compound	space group	method	result
BaInGeH	P3m1	r2SCAN+rVV10	magnetic moment 0.0 μB per atom
CuHg	Pm-3m	r2SCAN meta-GGA	volume 16 Å³ per atom